DFT results

[transition-state theory on RPBE with r²SCAN+rVV10's prefactor] single Al adatom at a close-packed step on the Pt(100) surface (remark: the same calculation in r2SCAN+rVV10 missed its lab check on barriers; the prefactor is assumed, and may be tenfold off): kex,down per path (T = 25 °C) = 980000 s⁻¹, kex,down per path (T = 100 °C) = 2.4e+07 s⁻¹, kex,down per path (T = 250 °C) = 9.5e+08 s⁻¹, kex,down per path (T = 400 °C) = 7.3e+09 s⁻¹
[transition-state theory on RPBE with r²SCAN+rVV10's prefactor] one Pt adatom at the triangular-microfaceted B step of the Al(111) surface (remark: the same calculation in r2SCAN+rVV10 missed its lab check on barriers; the adatom is metastable, as it's lower once it enters or rearranges the surface; the prefactor is assumed, and may be tenfold off): kex,down per path (T = 25 °C) = 1e+11 s⁻¹
[transition-state theory on RPBE with r²SCAN+rVV10's prefactor] one Au adatom at the triangular-microfaceted B step of the Ag(111) surface (remark: the same calculation in r2SCAN+rVV10 missed its lab check on barriers; the prefactor is assumed, and may be tenfold off): kex,down per path (T = 25 °C) = 9.8e+08 s⁻¹, kex,down per path (T = 100 °C) = 4.1e+09 s⁻¹, kex,down per path (T = 250 °C) = 2.1e+10 s⁻¹, kex,down per path (T = 400 °C) = 5.1e+10 s⁻¹
[transition-state theory on RPBE with r²SCAN+rVV10's prefactor] one Sn adatom at the triangular-microfaceted B step of the Au(111) surface (remark: the same calculation in r2SCAN+rVV10 missed its lab check on barriers; the prefactor is assumed, and may be tenfold off; only a scale, as the barrier is under 3 kT): kex,down per path (T = 25 °C) = 1.4e+11 s⁻¹, kex,down per path (T = 100 °C) = 2.4e+11 s⁻¹, kex,down per path (T = 250 °C) = 4.2e+11 s⁻¹, kex,down per path (T = 400 °C) = 5.8e+11 s⁻¹